Calculated properties

| compound | space group | case | method | remark | result |
|---|---|---|---|---|---|
| tetragonal strontium titanate | I4/mcm, #140 | point defect Ag<sub>Ti</sub>, μ<sub>tot</sub>(q = 0) = 1 μB, μ<sub>tot</sub>(q = -1) = 2 μB | DD-r2SCAN + one-dimensional multiphonon theory with HSE06 coupling | one charge is never the lowest (negative U); depends on the cell's size; may include a distortion of the host itself; depends on where the coupling is taken; such values missed their lab check badly, and real capture can be far faster | direct multiphonon-emission cross section for conduction-band electron capture at room temperature, q = 0 6.9e-21 cm² |
| the reaction Ni(CH2CHCH2)(Cp)* → Ni(CH2CHCH)(Cp)* + H* on Ni/Si-terminated NiSi(111) precovered with 4.3 I per nm² | - | 1.16 nm² cell | harmonic transition-state theory on r2SCAN+rVV10//rev-vdW-DF2 | the same calculation in rev-vdW-DF2 missed its lab check on clean surfaces' barriers; the layer rearranges into a higher form than its reference, and a lower one may exist; may be too fast, as any rise to the separated fragments isn't counted | log₁₀ of the forward rate constant k<sub>f</sub> (s⁻¹) at 200 °C 3.5; log₁₀ of the forward rate constant k<sub>f</sub> (s⁻¹) at 300 °C 5.3; log₁₀ of the forward rate constant k<sub>f</sub> (s⁻¹) at 400 °C 6.6 |
| Si(111):H (1 H per top Si) + 3.5 HCl/nm² | - | recoil ejection of Cl from the surface, Cl recoil perpendicular to and away from the surface, outermost site, 1 Cl–Si surface bond, cell area 1.15 nm², 0 K | r2SCAN meta-GGA | Bader's method divides the host's own bonds unreliably | average Bader charge on the bonded Si neighbours prior to recoil 1.90 e |
| Ga(C<sub>2</sub>H<sub>5</sub>)<sub>3</sub>···CH<sub>3</sub> pre-reaction complex for gas-phase abstraction leading to Ga(CH<sub>3</sub>CH)(C<sub>2</sub>H<sub>5</sub>)<sub>2</sub> + CH<sub>4</sub> | - | multiplicity = 2 | ωB97X-D3(BJ) | - | ΔS(298 K, 1 bar) relative to separated reactants -126.7 J/(mol K); length of the additional Ga-C bond between the two reactants 2.56 Å; Ga–C Mayer BO (additional inter-reactant bond) 0.29; Hirshfeld fragment charge (first reactant) -0.13 e; total spin population on the atoms of the first reactant 0.17 |
| first transition state in the aqueous cleavage of the Si-H bond of SiH(OH)2-H by F⁻ | - | 3 further explicit waters, etchant at 1 mol/L, associative path; at this point: Si-F forms | B3LYP-D4/C-PCM | - | Si–H_LG distance (LG: leaving group) 1.472 Å; imaginary frequency magnitude 46 cm^-1; Si-F distance (forming bond) 2.546 Å; attack angle relative to the bond to the leaving group 73 degrees |
| 4H-silicon carbide | P6<sub>3</sub>mc, #186 | Cl<sub>C</sub>–Be<sub>Si</sub> pair, C_h–Si_k site pair, total magnetization 1 μ_B (q = 0) and 0 μ_B (q = -1) | HISS | depends on the cell's size; such values missed their lab check | E(q = 0, R<sub>eq</sub> of q = -1) − E(q = 0, R<sub>eq</sub> of q = 0) 0.63 eV; Huang-Rhys parameter for charge state 0, from the relaxed geometry of charge state -1 9.6; effective mode energy in charge state 0, one-dimensional 0/-1 configuration coordinate 62 meV; E(q = -1, R<sub>eq</sub> of q = 0) − E(q = -1, R<sub>eq</sub> of q = -1) 0.49 eV; Huang-Rhys parameter for charge state -1, from the relaxed geometry of charge state 0 7.1; effective mode energy in charge state -1, one-dimensional 0/-1 configuration coordinate 63 meV |
| Zn_4 cluster on the clean wurtzite ZnO(10-10) surface | - | no reaction with the surface | DFT (PBEsol) | the same calculation in r2SCAN+rVV10 missed its lab check; the flat form isn't level | relative energy of the upright or heaped isomer with respect to the flat-lying isomer -0.49 eV |
| adlayer of CuCp on Al/Cu-terminated θ-CuAl2(101) | - | periodic surface cell of 1.88 square nanometres | optB88-vdW//rev-vdW-DF2 | not checked against measurements | mean energy of formation per adsorbate from Cu(s), CH<sub>4</sub>(g) and H<sub>2</sub>(g) at 0.5 per nm² 5.07 eV; mean energy of formation per adsorbate from Cu(s), CH<sub>4</sub>(g) and H<sub>2</sub>(g) at 1.1 per nm² 5.08 eV; mean energy of formation per adsorbate from Cu(s), CH<sub>4</sub>(g) and H<sub>2</sub>(g) at 2.7 per nm² 5.26 eV; mean energy of formation per adsorbate from Cu(s), CH<sub>4</sub>(g) and H<sub>2</sub>(g) at 3.2 per nm² 5.36 eV; mean energy of formation per adsorbate from Cu(s), CH<sub>4</sub>(g) and H<sub>2</sub>(g) at 4.3 per nm² 5.48 eV; mean energy of formation per adsorbate from Cu(s), CH<sub>4</sub>(g) and H<sub>2</sub>(g) at 5.3 per nm² 6.03 eV |
| clean Ta(110) | - | Si atom (in H3NSi3; bonded to H and N, and to 2 Ta of the surface) of reacted trisilylamine (split into H3NSi3 (on Ta) and 6 × H (on Ta)), areal coverage of 0.81 per square nanometer | r2SCAN on r2SCAN+rVV10 geometries | other products may be lower | Si Bader charge (ground state) 0.90 e; net Bader charge of the core-ionized silicon atom, core-hole charge included 0.36 e; gain in QTAIM electron population of the adsorbate due to the core hole (exaggerates the charge transfer) 1.11 |
| (CH₃)₂NNH₂(ads) → CH₃N(CH₂)NH₂(ads) + H(ads) on acetylacetonate-covered Ir(111) (3.1 ligands/nm²) | - | 1.61 nm² cell, acac: acetylacetonate | r2SCAN+rVV10//rev-vdW-DF2 | the same calculation in rev-vdW-DF2 missed its lab check on clean surfaces' barriers; the layer has a lower arrangement that the search missed; the layer rearranges into a higher form than its reference, and a lower one may exist; the search may have missed a lower arrangement of the layer; it binds differently on the clean surface; the clean surface's cell may differ in width | change in apparent activation energy relative to the clean surface, both measured from the gas phase 1.66 eV |
| the reaction HCOOH* → COOH* + H* on Ru(10-15) precovered with 1.8 (EtCp) per nm² | - | 1.69 nm² cell | rev-vdW-DF2 | this method missed its lab check on clean surfaces' barriers; any barrier to entering the layer is left out; the saddle is mainly another motion than the bond's breaking | apparent activation energy relative to the gas-phase reactant -1.17 eV |
| gallium arsenide | - | point defect Pd<sub>Ga</sub>, charge q = -1, electron spin 1, symmetry ≈ C_3v | r2SCAN on HSE06 geometries | the ground state is unsure; sensitive to the k-mesh | net spin magnetization summed over all As sites 1.06 electrons; net spin magnetization summed over all Ga sites 0.27 electrons; net spin magnetization summed over all Pd sites 0.67 electrons |
| the second intermediate in the aqueous cleavage of the B-N bond of B(NH2)2-NHB(NH2)2 (a cluster model of boron nitride) by H3PO4 | - | 3 further explicit waters, etchant at 1 mol/L, associative path; at this point: adduct | ωB97M-V/SMD//B3LYP-D4 | - | Wiberg bond order (WBO) of the boron–nitrogen bond to the leaving group 0.70; net atomic charge of the boron centre from intrinsic atomic orbitals 0.80 e; IAO partial charge of the leaving nitrogen atom -0.71 e; Wiberg bond index of the newly formed B–O bond 0.92 |
| half-monolayer (2×1) phase of O in triply coordinated sites on W(110) | - | O atom (in ClMoO2; bonded to Mo, and to 3 W of the surface) of reacted MoO2Cl2 (split into ClMoO2 (on W) and Cl (on W)), areal coverage of 0.88 per square nanometer | r2SCAN on r2SCAN+rVV10 geometries | other products may be lower | O Bader charge (ground state) -1.14 e; net Bader charge of the core-ionized oxygen atom, core-hole charge included -0.78 e; gain in QTAIM electron population of the adsorbate due to the core hole (exaggerates the charge transfer) 0.71 |
| amorphous 2:3:1 indium-gallium-zinc oxide | - | O atom (bonded to 1 In and 2 Ga; 3.82 Å from the defect) at interstitial H (charge -1; as H on metal; nearest metals Ga at 1.9 Å, Ga at 2.0 Å, In at 2.0 Å, Zn at 2.6 Å and In at 3.3 Å) | LAK on r2SCAN geometries | such values missed their lab check; a learned potential made the glass; usually not the lowest form at this charge | C_Q(¹⁷O) 3.66 MHz |
| O at an interstitial site near the interface between (0001)-oriented 4H-SiC and its Al<sub>2</sub>O<sub>3</sub> overlayer | - | interface 2 of Al<sub>2</sub>O<sub>3</sub> on C-face 4H-SiC (000-1), 5.0 Å into the 4H-SiC, coordinated by 1 C and 2 Si in charge state +2 and by 3 Si in charge state -2 | TASK | one site in one model; involves a charge that breaks a bond of the interface's own; the same calculation in HSE06 missed its lab check | thermodynamic transition level ε(0/-1) relative to the 4H-SiC valence band maximum 1.95 eV; thermodynamic transition level ε(-1/-2) relative to the 4H-SiC valence band maximum 2.70 eV |
| the reaction H2O2* → OOH* + H* on Mo(110) precovered with 12.5 CO per nm² | - | 1.12 nm² cell | RPBE//rev-vdW-DF2 | the barrier may be far too high, as the path may not begin at the reactant's lowest pose; only an estimate, as no saddle converged; a reactant or product has no intact minimum; the clean surface's value is doubtful | change in apparent activation energy relative to the clean surface, both measured from the gas phase 1.93 eV |
| a free-standing (011) film of 12 cation layers cut from non-polar orthorhombic (Pbcn) ZrO2 | - | indexed on a 5.0 × 5.6 × 5.2 Å cell, bare | r2SCAN+rVV10 | not checked against measurements; the Pbcn crystal isn't quite a minimum; it may have no barrier to the lower form; only metastable | cation interlayer distance d_1,2, counted from the surface and averaged over the two sides of the slab 1.796 Å; cation interlayer distance d_3,4, counted from the surface and averaged over the two sides of the slab 1.974 Å |
| Hf(NMe2)4 adsorbed on GaN(0001), with H on three in four of the top Ga atoms | - | coverage 0.95 per nm², intact | HSE06-D3//r2SCAN+rVV10 | not checked against measurements; the slab has an unscreened polarization field; a bond of the surface opens | electronic adsorption energy ΔE<sub>ads</sub>, exothermic negative -3.07 eV |
| Ta<sub>5</sub>N<sub>6</sub> | P6<sub>3</sub>/mcm, #193 | hafnium interstitial migration | RPBE on r2SCAN geometries | not checked against measurements; a lower path may be missing; may be a little too low, as the path may rely on the cell's periodic images | migration energy in the (001) plane 5.06 eV; upper bound on the migration barrier for three-dimensional diffusion 6.34 eV; highest saddle-point energy along the Hf diffusion path relative to bulk Hf 5.26 eV; interstitial migration energy E<sub>m</sub> along a path that never takes a substitutional site 14.06 eV |
| hydroxylated β-Ga2O3(010), with 5.8 terminal OH and 5.8 bridging OH per nm² | - | reaction O-H* + ZnCl2 → O-ZnCl* + HCl (first ligand exchange), 1.37 nm² cell | HSE06-D3(BJ)//r2SCAN+rVV10 | not checked against measurements | adsorption energy prior to reaction, negative for binding -1.96 eV; energy change from the separated reactants to the separated products, at the energetically preferred site found -0.95 eV |
| Al-site Mn in the Σ5 (210)/[001] symmetric tilt GB of NiAl with the CsCl structure | - | areal solute density 5.45 atoms/nm² | PBEsol + Landauer transport | the same calculation in r2SCAN missed its lab check on pure metals' clean boundaries; what a magnetic solute adds depends strongly on the functional; may not be converged | specific resistance of the spin-up channel 2.02 fΩ m²; specific resistance for spin-down electrons 2.10 fΩ m² |
| substitutional Ga on the Al site near the interface of Al<sub>2</sub>O<sub>3</sub> on Al<sub>0.25</sub>Ga<sub>0.75</sub>N(0001) | - | 1.7 Å into amorphous Al<sub>2</sub>O<sub>3</sub> from interface 1 (Ga face, (0001), of Al<sub>0.25</sub>Ga<sub>0.75</sub>N), site bonded to 5 O | HISS | one site in one model; shallow levels aren't counted | thermodynamically stable charge state for all Fermi levels in the Al<sub>0.25</sub>Ga<sub>0.75</sub>N gap 0.00 e |
| gas-phase reaction MoO2(acac)2 + C6H5OH → MoO(OC6H5)(acac)2(OH) | - | second reactant: a molecular model of a phenolic hydroxyl; surface modeled: an oxidised carbon mask, or a resist; acac: acetylacetonate | ωB97M-V//ωB97X-D3(BJ) | - | Eckart tunnelling correction κ for the highest-energy TS at 100 °C 3.1; Eckart tunnelling correction κ for the highest-energy TS at 200 °C 2; Eckart tunnelling correction κ for the highest-energy TS at 300 °C 1.6; Eckart tunnelling correction κ for the highest-energy TS at 400 °C 1.4 |
| cubic BN (F-43m) with Si on 3.12% of the N sites (2.7×10²¹ cm⁻³) | - | periodic array of neutral dopants, at the undoped r2SCAN lattice, site symmetry 3m, no spin-orbit coupling | LAK on r2SCAN geometries | not checked against measurements; another form is close in energy, and other methods may prefer it | theoretical Ē_IB,maj − E<sub>VBM</sub> of the lowest in-gap impurity band 1.47 eV; theoretical bottom of the lowest majority-spin impurity band in the gap, above the valence band edge 1.20 eV; theoretical top of the lowest majority-spin impurity-derived gap band above E<sub>v</sub> 1.83 eV; occupied fraction of the lowest majority-spin defect band in the energy gap 100 %; Si contribution to the lowest impurity band within the band gap, majority-spin channel 25 %; weight on atoms neighboring Si of the lowest majority-spin impurity band in the band gap 31 % |
| Pca2₁ HfO<sub>2</sub>:N (3.12% anion-site substitution, 1.56% of O sites vacant for charge compensation) | - | (111) film at -2% biaxial strain, Hf32O61N2 cell, lowest unconstrained path found for polarization reversal in 32 formula units | r2SCAN+rVV10 | - | transition-state volume per cation 32.66 Å³; theoretical band gap (at the transition state) 3.71 eV |
| β-Si<sub>3</sub>N<sub>4</sub>(0001) (NH<sub>2</sub>: 6.0 nm⁻², NH: 6.0 nm⁻²) | - | band of the antisymmetric Si-N stretch of NH bonded to two Si (one mode per cell) at the reacting site after the step N-H* + SiMe3(NMe2) → N-SiMe2(NMe2)* + CH4, slab model with a cell area of 1.5 nm² | DFT (PBEsol) | not checked against measurements; the product may have lower forms | IR band intensity per simulation cell (electric field along the surface normal) 110 km/mol |
| cyclo[CH2CHCHCHCHCH] adsorbed on Rh(100) | - | - | r2SCAN+rVV10//rev-vdW-DF2 | the same calculation in rev-vdW-DF2 missed its lab check | energy of formation from CH<sub>4</sub>(g) and H<sub>2</sub>(g) 4.20 eV |
| fifth transition state in the aqueous cleavage of the Si-N bond of SiF3-NHSiH3 (a cluster model of silicon nitride) by H3PO4 | - | 6 further explicit waters, etchant at 1 mol/L, associative path; at this point: Si-N breaks | B3LYP-D4/C-PCM | - | Si–N_LG distance (LG: leaving group) 3.121 Å; imaginary frequency magnitude 71 cm^-1 |
| hafnium oxide | Pca2<sub>1</sub>, #29 | O<sub>i</sub>–O<sub>i</sub> pair, charge +1, spin 1/2, about C1 symmetry, nucleus: Hf with 8 O at 1.99 to 2.28 Å, 2.97 Å from the atom with the most spin | r2SCAN on HSE06 geometries | this charge is never the stable one; the electron may be partly the host's own; the isotropic part lacks core polarization | ¹⁷⁷Hf Fermi contact hyperfine interaction 9.38 MHz; ¹⁷⁷Hf anisotropic hyperfine parameter b (A∥ = a + 2b) 1.72 MHz |
| ZrSiO4 | I41/amd | Na on Zr's site, in the growth that favours it most, with chemical potentials relative to the elements of -2.66 eV for Na and -9.25 eV for Zr | r2SCAN with HSE06 band edges + a polaron self-interaction correction | not checked against measurements | E<sub>form</sub> at the VBM (q = -2) 9.59 eV |
| SiO<sub>2</sub>(101) (α-cristobalite, 4.9 single silanols/nm²) | - | band of the bend of CH bonded to two C and Zr (mixed with the rock of CH3 bonded to N; the 3rd highest in wavenumber of 6 such; 2 modes per cell) at the reacting site after the step O-SiMe3* + ZrCp(NMe2)3 → O-Zr(C5H5)(NMe2)2* + SiMe3(NMe2) (earlier: SiMe3(NMe2) binds at O-H and loses NMe2 as HNMe2), slab model with a cell area of 1.6 nm² | r2SCAN+rVV10 | not checked against measurements; the product may have lower forms | IR band intensity per simulation cell (electric field along the surface normal) 0.8 km/mol |